Computed values

crystal & space group & theory & result \\
\hline
Mg$_{3}$Te$_{4}$O$_{11}$ & P-1 & r2SCAN shifted to the HSE06 gap & lowest photon energy with direct absorption coefficient α$_{dir}$ ≥ 1 μm⁻¹ 4.30 eV; calculated offset of the absorption onset above the band gap 0.13 eV; lowest photon energy with direct absorption coefficient α$_{dir}$ ≥ 10 μm⁻¹ 4.55 eV; α$_{dir}$(589 nm) 0.00 per μm; theoretical maximum power conversion efficiency of a 0.5 μm thick solar cell from direct absorption 0.0 % \\
Ba$_{8}$IrPt$_{2}$ intermetallic & C2/m & r2SCAN & 5d-projected local density of states at the Fermi level per eV per barium atom 0.64; 5d-projected local density of states at the Fermi level per eV per iridium atom 0.14; 5d-projected local density of states at the Fermi level per eV per platinum atom 0.047 \\